{"compound": "α-aluminum(III) oxide", "system": "Hf-O pair (Hf_Al–O_i), charge -1, C1 symmetry, local vibrational mode: the highest of 3", "method": "HSE06 at r2SCAN's lattice", "remark": "its lab check passed, but had no case like this", "vibrational wavenumber in the harmonic approximation using a cell with 80 sites and a single k point [cm-1]": 994}
{"compound": "SiO2 (amorphous, surface OH: 4.1 nm⁻²)", "system": "band of the bend of OH bonded to Si (mixed with the Si-O stretch of OH bonded to Si; the higher in wavenumber of 2 such; one mode per cell) at the reacting site before the step O-H* + O-SiCl3* → (O)2SiCl2* + HCl (earlier: SiCl4 binds at O-H and loses Cl as HCl), computational cell 1.5 nm² in area", "method": "r2SCAN+rVV10", "remark": "such values missed their lab check in r2SCAN+rVV10; one small patch, and a learned potential made the glass", "harmonic normal-mode frequency [cm-1]": 1065}
{"compound": "bare monoclinic HfO2(-111)", "system": "band of the antisymmetric C-H stretch of CH3 bonded to Si (3 modes per cell) at the reacting site after the step SiMe2(NMe2)2 → SiMe2(NMe2)* + NMe2*, 1.3 nm² cell", "method": "DFT (PBEsol)", "remark": "such values missed their lab check in r2SCAN+rVV10; the product may have lower forms", "ω_harm (intensity-weighted mean) [cm-1]": 3044}
{"compound": "c-boron monoarsenide", "system": "C-H pair (C_As–H_i), charge -1, C3v symmetry, local vibrational mode: the highest of 7 found about its light atoms, mainly a stretch of B-H", "method": "PBEsol at r2SCAN's lattice", "remark": "further local modes may be missing; rough, as the stretch pulls hard on its neighbours", "vibrational wavenumber in the harmonic approximation using a cell with 64 sites and a single k point [cm-1]": 1586}